Measurements on unstrained GeO2 (rutile, P42/mnm) find a band gap of 4.68 eV. Calculations on rutile GeO2 (space group P42/mnm) (-2% biaxial strain in the (001) plane) with HSE06@PBE yield a computed minimum vertical band gap of 3.169 eV.

With DFT (PBE), we obtain for C4TaZr5 (space group P3m1) (at 4.5 GPa) an average DOS within approximately ±0.2 eV of the Fermi level of 0.518 states/eV per atom.